luzonite-type Ga₀.₇₅Al₀.₂₅As, Nᵢ, alloy with ordered site occupancies by r2SCAN meta-GGA → Bader charge on N for defect charge state q = 0 -1.76 e, Bader charge on N for defect charge state q = -1 -1.74 e
gaseous SiH3(SMe), name: (methanethiolato)silane by binary-encounter-Bethe (BEB) theory on G0W0 levels//ωB97X-D3(BJ) (remark: not checked against measurements) → total electron-impact ionization cross section at 70 eV 11.7 Å², total electron-impact ionization cross section at 100 eV 10.9 Å², total electron-impact ionization cross section at 200 eV 8.19 Å², total electron-impact ionization cross section at 500 eV 4.58 Å², total electron-impact ionization cross section at 1000 eV 2.72 Å²
parallel bilayer of Bi2Se3 midway between AbCaB CaBcA and AbCaB AbCaB stacking, stacking listed bottom to top, anions in uppercase by HSE06-D3(BJ) on r2SCAN+rVV10 geometries (remark: not checked against measurements; sensitive to the layer spacing, which this method didn't relax) → energy relative to AbCaB CaBcA stacking 64.44 meV per unit cell
Al(CH₃)₂ on the Al-terminated RuAl(100) surface with a precoverage of 3.1 Cp per nm², slab area 1.61 × 10⁻¹⁴ cm² per cell by r2SCAN+rVV10//rev-vdW-DF2 (remark: the same calculation in rev-vdW-DF2 missed its lab check on clean surfaces; an adsorbed state may be short-lived) → formation energy E_f with respect to solid aluminum and gaseous CH₄ and H₂ 1.04 eV
the reaction WCl5* + AlH3* → AlH3Cl* + WCl4* on W(110) by harmonic transition-state theory on r2SCAN+rVV10//rev-vdW-DF2 (remark: the same calculation in rev-vdW-DF2 missed its lab check on barriers; close to its periodic image, so may depend on the cell's size; only an estimate, as no saddle converged) → log10 k_fwd (s⁻¹ per site, unit coverages) at 200 °C 10.8, log10 k_fwd (s⁻¹ per site, unit coverages) at 300 °C 11.0, log10 k_fwd (s⁻¹ per site, unit coverages) at 400 °C 11.1, base-10 logarithm of the per-site reverse rate constant in s⁻¹ at 300 °C and unit coverages 3.1
wurtzite ZnO with 25% Cd on the cation sublattice, biaxially strained (+2%) (0001) film, single Zn₃₆Cd₁₂O₄₈ SQS, coherent polarization reversal through the layered hexagonal phase by r2SCAN+rVV10 (remark: this method missed its lab check; real films switch at far lower fields) → intrinsic coercive field from the maximum slope of the switching path, forward 17.6 MV/cm, intrinsic coercive field for backward switching, from the steepest slope of the energy path 17.6 MV/cm
MoO₂Cl₂ on CO-precovered Mo(110) (7.1 CO/nm²), slab area 1.12 × 10⁻¹⁴ cm² per cell by RPBE//rev-vdW-DF2 (remark: the same calculation in rev-vdW-DF2 missed its lab check on clean surfaces; it may split as it lands) → adsorption energy (negative values indicate binding) -1.09 eV, weakening of adsorption relative to the clean surface (positive if weaker) 1.79 eV
monoclinic ZrO2 in P21/c, interstitial Zr, net spin 0 μB at charge +2 and 1 μB at charge +1 by DD-r2SCAN → E(+2/+1) - E_VBM 4.38 eV, E_CBM - E(+2/+1) 1.63 eV